First-principles data

Crystal & System & Theory & Remark & Bader charge on Cl for defect charge state q = +1 [e] \\
\hline
clausthalite (PbSe) & Cl at an interstitial site (Clᵢ) & r2SCAN+rVV10 & the guest may have taken a host atom's site & -0.69 \\